Computed values

Within PBEsol on HSE06 geometries, the point defect V_Hf in HfZrO4 (space group Pc, no. 7) (polar orthorhombic phase, Hf and Zr in alternate (001) planes, charge -1, spin 1/2, about C1 symmetry, nucleus: O with 1 O at 1.32 Å, 1 Hf at 2.26 Å and 1 Zr at 2.42 Å, 1.32 Å from the atom with the most spin) (remark: the state is in doubt) is found to have an isotropic ¹⁷O hyperfine coupling a of -22.3 MHz, an axial ¹⁷O hyperfine coupling b (A∥ = a + 2b) of -57.0 MHz, a quadrupole coupling eQVzz/h of ¹⁷O of -13.3 MHz and a net spin on the atom (in its Voronoi cell) of 0.336 electrons.
A V_Zn-N_O pair in zincite (ZnO) (charge +1, spin 1, about C1 symmetry, nucleus: O with 4 Zn at 1.93 to 1.99 Å, 3.38 Å from the atom with the most spin) was studied in r2SCAN on HSE06 geometries (remark: in a test radical the isotropic part was over 25% off the all-electron value), where its isotropic ¹⁷O hyperfine coupling a equals -4.16 MHz and its axial ¹⁷O hyperfine coupling b (A∥ = a + 2b) equals -1.44 MHz.
Within DD-PBE0 on HSE06 geometries, the point defect Mg_Ga in monoclinic Ga2O3 (charge 0, spin 1/2, on the Ga site with 6 O at a mean 2.00 Å, about C1 symmetry, nucleus: O with 3 Ga at 1.84 to 1.96 Å, 3.05 Å from the atom with the most spin) is found to have an isotropic ¹⁷O hyperfine coupling a of -3.79 MHz, an axial ¹⁷O hyperfine coupling b (A∥ = a + 2b) of -3.64 MHz, a quadrupole coupling eQVzz/h of ¹⁷O of 4.74 MHz and a net spin on the atom (in its Voronoi cell) of 0.018 electrons.
Ge on Si's site next to interstitial O in α-quartz SiO2 (space group P3221) (charge +2, spin 1, about C1 symmetry, nucleus: O with 1 O at 1.22 Å, part of the defect and with the most spin) was studied in PBEsol on HSE06 geometries, where its isotropic ¹⁷O hyperfine coupling a equals -12.9 MHz, its axial ¹⁷O hyperfine coupling b (A∥ = a + 2b) equals 49.9 MHz, its quadrupole coupling eQVzz/h of ¹⁷O equals -8.83 MHz and its net spin on the atom (in its Voronoi cell) equals 1.087 electrons.
The point defect Fe_Ti in rutile (TiO2) (charge +1, spin 3/2, about C2v symmetry, nucleus: O with 3 Ti at 1.92 to 2.03 Å, 3.54 Å from the atom with the most spin, mean of 2 alike) was studied in DD-PBE0 on HSE06 geometries (remark: this charge is never the stable one; the ground state is unsure), where its isotropic ¹⁷O hyperfine coupling a equals -0.19 MHz, its axial ¹⁷O hyperfine coupling b (A∥ = a + 2b) equals -0.46 MHz and its net spin on the atom (in its Voronoi cell) equals 0.005 electrons.
Within DFT-HSE06, a V_O-V_O pair in cubic Y2O3 (space group Ia-3, no. 206) (charge -1, spin 1/2, about C2 symmetry, nucleus: O with 4 Y at 2.22 to 2.34 Å, 2.34 Å from the atom with the most spin, mean of 2 alike) is found to have an isotropic ¹⁷O hyperfine coupling a of -6.17 MHz, an axial ¹⁷O hyperfine coupling b (A∥ = a + 2b) of -2.35 MHz, a quadrupole coupling eQVzz/h of ¹⁷O of -1.08 MHz, a field-gradient asymmetry η of 0.44, a net spin on the atom (in its Voronoi cell) of 0.052 electrons and a net s spin on the atom (in its PAW sphere) of 0.001 electrons.
Within DFT-HSE06, the point defect C_i in monoclinic HfO2 (charge +1, spin 1/2, about C1 symmetry, nucleus: O with 1 C at 1.42 Å and 3 Hf at 2.17 to 2.38 Å, 1.42 Å from the atom with the most spin) is found to have an isotropic ¹⁷O hyperfine coupling a of -17.9 MHz, an axial ¹⁷O hyperfine coupling b (A∥ = a + 2b) of -15.4 MHz, a quadrupole coupling eQVzz/h of ¹⁷O of -6.97 MHz, a field-gradient asymmetry η of 0.54, a net spin on the atom (in its Voronoi cell) of 0.091 electrons and a net s spin on the atom (in its PAW sphere) of 0.002 electrons.
As on Al's site in alpha-Al2O3 (space group R-3c) (charge -3, spin 1/2, about C1 symmetry, nucleus: O with 3 Al at 1.81 to 1.85 Å and 1 As at 1.99 Å, 1.99 Å from the atom with the most spin) was studied in PBEsol on HSE06 geometries (remark: this charge is never the stable one), where its isotropic ¹⁷O hyperfine coupling a equals -47.9 MHz, its axial ¹⁷O hyperfine coupling b (A∥ = a + 2b) equals -10.1 MHz, its quadrupole coupling eQVzz/h of ¹⁷O equals -1.41 MHz and its net spin on the atom (in its Voronoi cell) equals 0.072 electrons.
Within PBEsol on HSE06 geometries, the point defect Al_Ti in tetragonal SrTiO3 (space group I4/mcm, no. 140) (charge 0, spin 1/2, about C1 symmetry, nucleus: O with 1 Al at 1.91 Å, 1 Ti at 1.91 Å and 3 Sr at 2.74 to 2.78 Å, 2.62 Å from the atom with the most spin) (remark: this charge is never the stable one; some of the distortion may be the host's own) is found to have an isotropic ¹⁷O hyperfine coupling a of -6.23 MHz, an axial ¹⁷O hyperfine coupling b (A∥ = a + 2b) of -12.5 MHz and a net spin on the atom (in its Voronoi cell) of 0.080 electrons.
The point defect O_i in w-AlN (charge -1, spin 1/2, about Cs symmetry, nucleus: O with 3 Al at 1.73 to 1.96 Å, part of the defect, 2.03 Å from the atom with the most spin) was studied in DFT-HSE06 (remark: this charge is never the stable one), where its isotropic ¹⁷O hyperfine coupling a equals -94.8 MHz, its axial ¹⁷O hyperfine coupling b (A∥ = a + 2b) equals -40.6 MHz, its quadrupole coupling eQVzz/h of ¹⁷O equals -2.67 MHz, its field-gradient asymmetry η equals 0.15, its net spin on the atom (in its Voronoi cell) equals 0.238 electrons and its net s spin on the atom (in its PAW sphere) equals 0.012 electrons.
Within r2SCAN on HSE06 geometries, a V_In-Ti_In pair in bixbyite In2O3 (space group Ia-3, no. 206) (charge -1, spin 1/2, on the In site with 6 O at a mean 2.18 Å and the In site with 6 O at a mean 2.19 Å, about C1 symmetry, nucleus: O with 3 In at 2.20 to 2.27 Å, with the most spin) (remark: this charge is never the stable one; in a test radical the isotropic part was over 25% off the all-electron value) is found to have an isotropic ¹⁷O hyperfine coupling a of -91.3 MHz and an axial ¹⁷O hyperfine coupling b (A∥ = a + 2b) of -112 MHz.
A V_O-V_O pair in hafnon (HfSiO4) (charge -3, spin 1/2, about C1 symmetry, nucleus: O with 1 Si at 1.62 Å and 2 Hf at 2.09 to 2.26 Å, 2.26 Å from the atom with the most spin) was studied in r2SCAN on HSE06 geometries (remark: in a test radical the isotropic part was over 25% off the all-electron value), where its isotropic ¹⁷O hyperfine coupling a equals -11.9 MHz and its axial ¹⁷O hyperfine coupling b (A∥ = a + 2b) equals -4.42 MHz.
Within r2SCAN on HSE06 geometries, a V_O-V_Mg pair in rock-salt MgO (charge +1, spin 1/2, about C4v symmetry, nucleus: O with 5 Mg at 2.14 to 2.24 Å, with the most spin) (remark: in a test radical the isotropic part was over 25% off the all-electron value) is found to have an isotropic ¹⁷O hyperfine coupling a of -78.4 MHz and an axial ¹⁷O hyperfine coupling b (A∥ = a + 2b) of -94.7 MHz.
A V_Zr-V_O pair in monoclinic ZrO2 (charge -1, spin 1/2, on the O site with 3 Zr at a mean 2.09 Å, about C1 symmetry, nucleus: O with 2 Zr at 1.93 to 2.00 Å, 2.82 Å from the atom with the most spin) was studied in DFT-HSE06 (remark: this charge is never the stable one), where its isotropic ¹⁷O hyperfine coupling a equals -8.29 MHz, its axial ¹⁷O hyperfine coupling b (A∥ = a + 2b) equals -4.66 MHz, its quadrupole coupling eQVzz/h of ¹⁷O equals 1.07 MHz, its field-gradient asymmetry η equals 0.48, its net spin on the atom (in its Voronoi cell) equals 0.025 electrons and its net s spin on the atom (in its PAW sphere) equals 0.001 electrons.
Within PBEsol on HSE06 geometries, the point defect C_O in rutile SnO2 (space group P4_2/mnm, no. 136) (charge -1, spin 1/2, about C2v symmetry, nucleus: O with 3 Sn at 2.03 to 2.10 Å, 3.0 Å from the atom with the most spin, mean of 4 alike) is found to have an isotropic ¹⁷O hyperfine coupling a of -9.08 MHz, an axial ¹⁷O hyperfine coupling b (A∥ = a + 2b) of -2.68 MHz, a quadrupole coupling eQVzz/h of ¹⁷O of 6.26 MHz and a net spin on the atom (in its Voronoi cell) of 0.019 electrons.
Within PBEsol on HSE06 geometries, the point defect V_Zn in InGaZnO4 (space group P2/m, no. 10) (Ga and Zn ordered in rows, charge -1, spin 1/2, about Cs symmetry, nucleus: O with 2 Ga at 1.84 Å and 1 Zn at 2.16 Å, 3.06 Å from the atom with the most spin) (remark: this charge is never the stable one) is found to have an isotropic ¹⁷O hyperfine coupling a of -4.28 MHz, an axial ¹⁷O hyperfine coupling b (A∥ = a + 2b) of -14.5 MHz, a quadrupole coupling eQVzz/h of ¹⁷O of -4.08 MHz and a net spin on the atom (in its Voronoi cell) of 0.092 electrons.